## ZrSn2PtSe8 (space group C2), sheet, 2 layers
hybrid DFT (HSE06) results
electron affinity (EA): 4.87 eV

## NiAu7 (space group Fm-3m)
MS-PBEl results
remark: doubtful
D(E) averaged from about 0.4 eV below to about 0.4 eV above E_F: 0.530 states/eV per atom

## Cu2MoTe4 (space group P-42m)
r2SCAN+rVV10 results
calculated E_g: 0.33 eV

## Fe4GaAl3 (space group Pmmm), Ru(Fe) (next to 8 Al), substitution level 1/16
SOGGA results
remark: doubtful: it includes the strain energy of another functional's geometry
energy of substitution: -0.45 eV

## Pd3AuCu2Sn8 (space group Pm)
hybrid DFT (HSE06) results
D(E) averaged from about 0.4 eV below to about 0.4 eV above E_F: 0.322 states/eV per atom
ΔH_mix relative to Pd2CuSn4 (R-3m) and Au2CuSn4 (R-3m): -1.419 meV/atom

## PtNi2Cu3 (space group Cm)
OFR2 results
D(E) averaged from about 0.4 eV below to about 0.4 eV above E_F: 1.135 states/eV per atom

## KRuOCl4 (space group C2/m)
OFR2 results
D(E) averaged from about 0.4 eV below to about 0.4 eV above E_F: 0.588 states/eV per atom
spin polarisation of the electronic states near the Fermi level: -27.96 %
largest single-site spin moment (m_max): 0.538 Bohr magnetons

## FePt5 (space group P4/mmm), (110)-oriented surface, thickness t = 7.7 Å
DFT-LDA results
total magnetic moment per atom: 0.64 μB per atom

## NiPtO3 (space group R-3), (11-20)-oriented surface, thickness t = 7.7 Å
HISS results
remark: not the ground state
electron affinity (EA): 6.39 eV

## SrCa2In2Ge (space group Cmcm), (010)-oriented surface, thickness t = 5.8 Å
HISS results
remark: doubtful: it includes the strain energy of another functional's geometry
surface energy σ: 0.42 J/m²

## Hg2Zn3S4Se (space group Cm), (010)-oriented surface, thickness t = 5.9 Å
HISS results
calculated E_g: 2.95 eV

## spinel Ni2GeO4, Li(Ni), substitution level 1/8
hybrid DFT (HSE06) results
remark: doubtful: it includes the strain energy of another functional's geometry
energy of substitution: 0.91 eV

## PbCN2 (space group Pnma)
hybrid DFT (HSE06) results
calculated E_g: 2.50 eV

## Fe3CoB4 (space group Cm)
PET-OMat-S (machine-learned potential) results
K_0: 254 GPa

## GaAl5N4P2 (space group Cm), Al(P)[0] (site 2 of 2), 24 atoms per supercell, pure elements as reference
SCAN+rVV10 results
remark: doubtful: it includes the strain energy of another functional's geometry
E_f: 4.29 eV

## BeCdSSe (space group P3m1), (11-20)-oriented surface, thickness t = 17.1 Å
hybrid DFT (HSE06) results
calculated direct band gap: 2.316 eV